First-principles data

We ran r2SCAN+rVV10 on a Rh atom occupying an As lattice site in α-As2Se3 (4e position, CN = 3 (Se), average neighbour distance 2.42 Å) and found that its QTAIM charge of the Rh atom with the defect in the 0 charge state is 0.32 e, its QTAIM charge of the Rh atom with the defect in the -1 charge state is 0.28 e, its QTAIM charge of the Rh atom with the defect in the -3 charge state is 0.09 e and its QTAIM charge of the Rh atom with the defect in the -4 charge state is 0.04 e. When an O atom (neighbours Ga at 1.88 Å (which has 4 O), Zn at 1.89 Å (3 O), Zn at 1.93 Å (4 O); 2.51 Å from the defect) at an O vacancy holding one H (charge -1; as H on metal; the missing O was bonded to 2 In and 2 Zn; nearest metals In at 1.7 Å, In at 2.0 Å, Zn at 2.3 Å, Zn at 2.9 Å and Ga at 3.6 Å) in amorphous In-Ga-Zn oxide (In:Ga:Zn = 5:1:3) is calculated with r2SCAN ΔSCF (remark: not checked against measurements; a learned potential made the glass; it may ionize in a larger cell; metals trap two of the electrons, and in HSE06 such forms are almost never as stable as charge +1; without the cell's charged background, about 0.2 eV higher per unit of positive charge), the ΔBE(O 1s) relative to the O mean in the defect-free film is -0.23 eV. We ran ωB97X-D3(BJ) on the transition state of the gas-phase oxidative addition Ir(acac)(cod) + CH3CH2I → Ir(C2H5)(acac)(cod)I (singlet path; acac: acetylacetonate, cod: 1,5-cyclooctadiene) and found that its absolute value of the imaginary frequency is 405 cm⁻¹ and its net charge of the first reactant fragment from Hirshfeld population analysis is -0.05 e. When Si2H6 on clean GaAs(110) (molecular adsorbate, areal density 0.74 nm⁻²) is calculated with r2SCAN+rVV10, the vacuum-level change caused by the adsorbate is -0.34 eV. When the band of the twist of CH2 bonded to C and N (mixed with the rock of CH3 bonded to C; the lower in wavenumber of 2 such; 2 modes per cell) at the reacting site after the step O-H* + Hf(NEtMe)4 → O-Hf(NEtMe)3* + HNEtMe on Ge(100)-(2×1):H,OH (one of each per dimer, OH at the same end of every dimer in a row) (1.3 nm² surface cell) is calculated with r2SCAN+rVV10 (remark: not checked against measurements; the product may have lower forms), the IR intensity per cell from the dynamic dipole normal to the surface is 0.8 km/mol. We ran rev-vdW-DF2 on a single Ti adatom on α-cristobalite SiO2(101) with 2.4 OSiMe3 and 2.4 OH per nm² (unreacted with the surface) (remark: the same calculation in r2SCAN+rVV10 missed its lab check; may include a change of the surface itself; an atom lies within the surface) and found that its adsorption energy relative to the isolated gas-phase atom (positive = exothermic) is 0.86 eV. When the band of the twist of CH2 bonded to C and three Ru (one mode per cell) at the reacting site before the step ZnEt* → Zn* + Et* (earlier: ZnEt2 dissociates at its bond to Et) on bare ruthenium (0001) substrate (1.0 nm² surface cell) is calculated with rev-vdW-DF2 (remark: such values missed their lab check in r2SCAN+rVV10), the vibrational frequency in the harmonic approximation is 1325 cm⁻¹. When solid Pd(C7H5O2)2 (C7H5O2 has SMILES O=c1cccccc1[O-]) (molecular solid, P21/c, 4 f.u. per primitive cell) is calculated with rev-vdW-DF2, the dens. is 1.948 g/cc, the lattice parameter along the unique axis is 10.851 Å and the wavenumber of the softest optical mode at Γ is 27 cm⁻¹. We ran LAK with a full core hole on r2SCAN geometries on an O atom (neighbours Ga at 2.02 Å (which has 5 O), In at 2.19 Å (5 O), In at 2.30 Å (6 O), In at 2.37 Å (6 O)) in amorphous In-Ga oxide (In:Ga = 3:1) (defect-free, quenched sample 6, 1 eV broadening, energy scale calibrated to ZnO's measured peak) (remark: not checked against measurements; a learned potential made the glass) and found that its σ_peak (O K-edge absorption, 1st of 4 peaks) is 1.13 Mb, its oxygen K-edge photoabsorption cross section at peak 2 of 4 is 0.67 Mb, its photoabsorption cross-section σ at the 3rd of 4 O K-edge peaks is 0.50 Mb and its σ_peak (O K-edge, peak 4 of 4) is 0.46 Mb. We ran r2SCAN on r2SCAN+rVV10 geometries on a C atom (bonded to 3 H and N; one of 4 alike) of intact adsorbed Mo(NtBu)2(NMe2)2 on bare Mo(110) slab (surface coverage 0.65 nm⁻²) (remark: at best metastable, as a reacted form is lower) and found that its ground-state Bader charge of C is 0.27 e, its net Bader charge of the core-ionized carbon atom, core-hole charge included is -0.82 e and its ΔN_Bader of the adsorbate (core-hole state minus ground state, overestimates charge transfer) is 0.60. When an O atom (bonded to 1 Ga and 2 Zn; 2.93 Å from the defect) at an O vacancy (charge 0; the missing O was bonded to 3 Ga; nearest metals Ga at 1.4 Å, Ga at 1.6 Å, Ga at 2.0 Å, Zn at 3.4 Å and Ga at 3.5 Å) in amorphous Ga-Zn-O with Ga:Zn = 2:1 is calculated with HSE06 on r2SCAN geometries (remark: such values missed their lab check; a learned potential made the glass), the electric quadrupole coupling constant C_Q of the O-17 nucleus is 4.98 MHz. We ran r2SCAN+rVV10 with HSE06 band edges on a Pd atom occupying a Cd lattice site in zinc-blende CdTe (growth conditions chosen to minimise the dopant's formation energy, chemical potentials of -0.45 eV (Pd) and -0.74 eV (Cd) referenced to the elements) (remark: not checked against measurements) and found that its formation energy E_f of the defect with charge +1 for a Fermi level at the top of the valence band is 1.37 eV, its formation energy E_f of the defect with charge 0 for a Fermi level at the top of the valence band is 1.68 eV, its formation energy E_f of the defect with charge -1 for a Fermi level at the top of the valence band is 2.56 eV, its formation energy E_f of the defect with charge -2 for a Fermi level at the top of the valence band is 4.06 eV and its defect formation energy E^f for a mid-gap Fermi level is 1.68 eV.